compound & space group & theory & result & observed \\
\hline
As8O11 & P-1 & r²SCAN with independent particles and G0W0's gap & ion-clamped dielectric constant within the independent-particle approximation (IPA) 3.58; V$_{d}$ 29.4; polarization anisotropy of the absorption onset 0.10 eV; linear absorption coefficient at a wavelength of 230 nm 20.71 per μm & - \\
CuScCl$_{4}$ & No. 63 & r²SCAN+D4 & enthalpy of formation -1.82 eV/atom & - \\
Sn$_{2}$SiF$_{8}$ & No. 5 & r²SCAN+rVV10 & enthalpy of formation -2.93 eV/atom & - \\
Nb$_{3}$Sb & No. 223 & DFT (r2SCAN) & density 9.03 g/cm^3; electronic DOS g(E$_{F}$) 0.32 per eV per atom & density = 8.83 g/cm³ (β-W) \\
Ti2SbP & P63/mmc & DFT (r2SCAN) & enthalpy of formation -1.01 eV/atom & - \\
LiScRuGe & F-43m & DFT (r2SCAN) & atomic volume 14.9 Å3/atom & - \\
CaFe$_{2}$P$_{2}$ & No. 139 & DFT (PBEsol) & net magnetization 0.00 μ_B/atom & - \\
AgCrSe$_{2}$ & No. 160 & r²SCAN+rVV10 & CBM effective mass 0.52 m_0 & - \\
YPt2Sn & P63/mmc & DFT (r2SCAN) & hyperbolic bandwidth 0.00 eV; C*$_{ab}$ 13; lightness L* 71; red–green coordinate a* 8; b* color value (+ yellow, − blue) 10; lowest principal plasma energy 3.13 eV & - \\
NaCaTaSe$_{2}$S$_{2}$ & No. 62 & r²SCAN+rVV10 & atomic volume 27.7 Å3/atom & - \\
TlPbBiF$_{6}$ & No. 156 & hybrid DFT (HSE06) & computed E$_{g}$^dir 4.76 eV & - \\
Pd$_{2}$PtH$_{2}$ & No. 44 & DFT (r2SCAN) & net magnetization 0.00 μ_B/atom & - \\
Tl$_{4}$BS$_{3}$Br & No. 8 & DFT (PBEsol) & net magnetization 0.00 μ_B/atom & - \\
BaS$_{3}$ & No. 18 & r²SCAN+rVV10 & density 3.66 g/cm^3; E$_{hull}$ (compound itself excluded from the hull) 59 meV/atom; E$_{coh}$ 4.13 eV/atom & BaS3 (P-421m): density = 3.94 g/cm³ (single crystal, X-ray density, X-ray diffraction) \\
Th2Sb2AsS & P4/nmm & r²SCAN+rVV10 & enthalpy of formation -1.41 eV/atom & - \\
Na$_{2}$(BF$_{4}$)(BH$_{4}$) & No. 1 & DFT (r2SCAN) & E$_{hull}$ (compound itself excluded from the hull) 14 meV/atom & - \\